Calculated properties

Compound, Space group, Method, Result
Rb₂BaP₂O₆, C2/m, r2SCAN shifted to the HSE06 gap, refractive index in the long-wavelength limit 1.64; optical dielectric constant 2.70; index of refraction n for 589 nm light 1.66; Δn(λ → ∞) 0.003; birefringence at a wavelength of 589 nm 0.004; ν_d 56
Rb2Pb2AsP, P3m1, r2SCAN shifted to the HSE06 gap with spin–orbit coupling, refractive index in the long-wavelength limit 3.24; optical dielectric constant 10.5; index of refraction n for 589 nm light 3.61; Δn(λ → ∞) 0.557; birefringence at a wavelength of 589 nm 1.131; photon energy hν at the 1 per micron onset of direct absorption 0.66 eV
KPuSn₂Cl₈, P1̄, r2SCAN+rVV10 shifted to the HSE06 gap, refractive index in the long-wavelength limit 1.80; optical dielectric constant 3.23; index of refraction n for 589 nm light 1.83; Δn(λ → ∞) 0.048; birefringence at a wavelength of 589 nm 0.054; ν_d 33
CoSnTeO₆, P3̄1c, r2SCAN+U shifted to the HSE06 gap, refractive index in the long-wavelength limit 1.98; optical dielectric constant 3.91; index of refraction n for 589 nm light 2.02; Δn(λ → ∞) 0.074; birefringence at a wavelength of 589 nm 0.070; ν_d 29